With r2SCAN meta-GGA, we obtain for the (001) ZnRh2 surface (#139) (10.9 Å thick) an electronic DOS in a window of about ±0.2 eV centered on the Fermi energy of 1.651 states/eV per atom. With r²SCAN+rVV10, we obtain for the (10-10) Cu2YLiP2 surface (#164) (13.6 Å thick) an electronic DOS in a window of about ±0.2 eV centered on the Fermi energy of 0.091 states/eV per atom. With r2SCAN meta-GGA, we obtain for the (101) In4ZrSc5 surface (#123) (9.7 Å thick) an electronic DOS in a window of about ±0.2 eV centered on the Fermi energy of 0.947 states/eV per atom. With HSE06 hybrid DFT, we obtain for the (110) RuZrSb surface (#216) (6.6 Å thick) an electronic DOS in a window of about ±0.2 eV centered on the Fermi energy of 0.663 states/eV per atom. With r2SCAN meta-GGA, we obtain for the (11-20) Zr3C surface (#166) (8.1 Å thick) an electronic DOS in a window of about ±0.2 eV centered on the Fermi energy of 1.057 states/eV per atom. With HSE06 hybrid DFT, we obtain for the (110) CoMo4Nb5 surface (#123) (6.8 Å thick) an electronic DOS in a window of about ±0.2 eV centered on the Fermi energy of 0.695 states/eV per atom, a spin polarization near E_F of -8.24 % and a maximum local spin moment of 1.952 μB. Calculations on In4AsSb3 (#12) with r2SCAN meta-GGA yield an electronic DOS in a window of about ±0.2 eV centered on the Fermi energy of 0.560 states/eV per atom. With GGA-PBEsol, we obtain for a (001) film of WCr2 (about 13 Å thick, with V for the outermost Cr) an electronic DOS in a window of about ±0.2 eV centered on the Fermi energy of 0.857 states/eV per atom, a spin polarization near E_F of 11.61 % and a maximum local spin moment of 1.211 μB. Calculations on the (110) L21 InPd2Mn surface (8.9 Å thick) with r2SCAN meta-GGA yield an electronic DOS in a window of about ±0.2 eV centered on the Fermi energy of 0.449 states/eV per atom and a maximum local spin moment of 4.451 μB. Calculations on the (100) AlZn2BaGe surface (#107) (11.1 Å thick) with GGA-PBEsol yield an electronic DOS in a window of about ±0.2 eV centered on the Fermi energy of 0.354 states/eV per atom. Calculations on the (001) surface of WCr (Imma) (4.3 Å film) with GGA-PBEsol yield an electronic DOS in a window of about ±0.2 eV centered on the Fermi energy of 1.180 states/eV per atom. Calculations on the (11-20) BiSnAuNi surface (#156) (8.4 Å thick) with HSE06 hybrid DFT yield an electronic DOS in a window of about ±0.2 eV centered on the Fermi energy of 0.470 states/eV per atom. Calculations on W5V4 (#12) with GGA-PBEsol yield an electronic DOS in a window of about ±0.2 eV centered on the Fermi energy of 0.666 states/eV per atom, a polycrystalline shear modulus in the Voigt-Reuss-Hill approximation of 96.24 GPa, an E_Hill of 257.7 GPa, a Poisson's ratio from the Hill-averaged bulk and shear moduli of 0.339, a v_L (polycrystal) of 5.240 km s⁻¹ and an isotropic aggregate V_S of 2.587 km s⁻¹. With DFT-LDA, we obtain for the (100) InIr surface (#12) (6.5 Å thick) (remark: doubtful: the cells may differ in a second way, such as a distortion that only some of them made, so their differences needn't come from the stated change) an electronic DOS in a window of about ±0.2 eV centered on the Fermi energy of 0.651 states/eV per atom. Calculations on Ni2PtCo (#99) with HSEsol yield an electronic DOS in a window of about ±0.2 eV centered on the Fermi energy of 0.451 states/eV per atom, a spin polarization near E_F of -50.22 % and a maximum local spin moment of 2.184 μB. With v2-sregTM, we obtain for half-Heusler BiNiHo an electronic DOS in a window of about ±0.2 eV centered on the Fermi energy of 2.624 states/eV per atom, a Fermi velocity averaged over the Fermi surface of 0.766 10⁵ m/s, a spin polarization near E_F of -85.16 % and a maximum local spin moment of 3.647 μB. With HSE06 hybrid DFT, we obtain for the (001) MnB surface (#63) (13.2 Å thick) an electronic DOS in a window of about ±0.2 eV centered on the Fermi energy of 0.222 states/eV per atom, a spin polarization near E_F of -10.76 % and a maximum local spin moment of 3.491 μB. Calculations on the (110) AlNiRuMg surface (#216) (8.4 Å thick) with GGA-PBEsol (remark: doubtful) yield an electronic DOS in a window of about ±0.2 eV centered on the Fermi energy of 0.797 states/eV per atom. Calculations on the (101) NiScMg surface (#123) (9.1 Å thick) with vdW-DF2 yield an electronic DOS in a window of about ±0.2 eV centered on the Fermi energy of 0.814 states/eV per atom. With r²SCAN+D3(BJ), we obtain for a 2D form of AgTa2F12 (#2) (number of layers: 2) an electronic DOS in a window of about ±0.2 eV centered on the Fermi energy of 0.375 states/eV per atom. With HSE06 hybrid DFT, we obtain for the (110) Al2Cu2Co surface (#107) (6.3 Å thick) an electronic DOS in a window of about ±0.2 eV centered on the Fermi energy of 0.270 states/eV per atom and a maximum local spin moment of 1.879 μB. With r²SCAN+D3(BJ)-ATM+SOC, we obtain for the (100) Mo2V6Nb surface (#12) (9.1 Å thick) an electronic DOS in a window of about ±0.2 eV centered on the Fermi energy of 1.120 states/eV per atom. With DFT-LDA, we obtain for the (11-20) InAgTi surface (#194) (7.0 Å thick) an electronic DOS in a window of about ±0.2 eV centered on the Fermi energy of 1.049 states/eV per atom. Calculations on the (001) surface of Au3Ga2Al (Pmmn) (15.7 Å film) with r2SCAN meta-GGA yield an electronic DOS in a window of about ±0.2 eV centered on the Fermi energy of 0.275 states/eV per atom. With WC, we obtain for RhLaGeO (#129) an electronic DOS in a window of about ±0.2 eV centered on the Fermi energy of 0.279 states/eV per atom. Calculations on the (0001) surface of Ni2Sn3 (P63/mmc) (6.2 Å film) with HSE06 hybrid DFT yield an electronic DOS in a window of about ±0.2 eV centered on the Fermi energy of 0.399 states/eV per atom. Calculations on the (101) Ga3Ni2Ru surface (#123) (8.4 Å thick) with HSE06 hybrid DFT yield an electronic DOS in a window of about ±0.2 eV centered on the Fermi energy of 0.297 states/eV per atom. With vdW-DF2, we obtain for the (100) VBaAs2O8 surface (#12) (4.1 Å thick) an electronic DOS in a window of about ±0.2 eV centered on the Fermi energy of 0.550 states/eV per atom, a spin polarization near E_F of 10.26 % and a maximum local spin moment of 0.035 μB. Calculations on ZnScY2 (#99) with HSE06 hybrid DFT yield an electronic DOS in a window of about ±0.2 eV centered on the Fermi energy of 0.789 states/eV per atom and a Fermi velocity averaged over the Fermi surface of 2.589 10⁵ m/s. Calculations on the (100) Mn2YPN surface (#63) (5.4 Å thick) with SOGGA yield an electronic DOS in a window of about ±0.2 eV centered on the Fermi energy of 1.048 states/eV per atom, a spin polarization near E_F of -3.46 % and a maximum local spin moment of 2.969 μB. With HSEsol, we obtain for the (110) Al2RhTa surface (#123) (16.5 Å thick) an electronic DOS in a window of about ±0.2 eV centered on the Fermi energy of 0.328 states/eV per atom. Calculations on the (110) AuMoTi2 surface (#123) (4.5 Å thick) with HSEsol yield an electronic DOS in a window of about ±0.2 eV centered on the Fermi energy of 0.563 states/eV per atom.